Simulation summary

crystal  symmetry  system  theory  result
Hf2FePdCu2Al2  Pmm2  Au substituting for Pd, 1 in 4  BEEF-vdW  density of states N(E) averaged over approximately EF ± 0.4 eV 0.493 states/eV per atom; net μ_spin per cell 0.000 μB; largest local magnetic moment (spin contribution) 1.547 μB
Pd₃Au₈  C2/m  -  vdW-DF2  density of states N(E) averaged over approximately EF ± 0.4 eV 0.314 states/eV per atom
FeNiSe₄  C2/m  Co-on-Ni substitution, 1 out of 6  r2SCAN+rVV10  density of states N(E) averaged over approximately EF ± 0.4 eV 0.516 states/eV per atom; near-EF spin polarization -13.25 %; net μ_spin per cell 13.07 μB; largest local magnetic moment (spin contribution) 2.456 μB
MgHfPtZn  F4̄3m  neutral N interstitial, 32-atom simulation cell  HSE06  density of states N(E) averaged over approximately EF ± 0.4 eV 0.276 states/eV per atom
α-elemental tantalum  -  substitutional Y atom, 1 out of 32  r2SCAN+SOC  density of states N(E) averaged over approximately EF ± 0.4 eV 1.292 states/eV per atom
C38-type manganese aluminum germanide  -  Co-on-Al substitution, 12.5% Co doping  LDA  density of states N(E) averaged over approximately EF ± 0.4 eV 0.491 states/eV per atom; near-EF spin polarization -2.86 %; net μ_spin per cell 19.19 μB; largest local magnetic moment (spin contribution) 2.412 μB
Rh₃NiAl₄  P4/mmm  neutral antisite Rh on the Al sublattice (8-fold site), 32-atom simulation cell  BEEF-vdW  density of states N(E) averaged over approximately EF ± 0.4 eV 0.488 states/eV per atom
Ti₂PdCu₂  P4/nmm  -  r2SCAN+D3(BJ)  density of states N(E) averaged over approximately EF ± 0.4 eV 0.507 states/eV per atom